Simulation summary

* low-density non-crystalline InGaZnO$_{4}$ (mass density 5.53 g/cm³), O atom (bonded to 2 In, 1 Ga and 1 Zn at 1.98 to 2.29 Å), no defects, quench #1: r2SCAN (remark: such values missed their lab check; a learned potential made the glass) ¹⁷O quadrupole coupling constant (C_Q) -2.48 MHz, η$_{Q}$ 0.69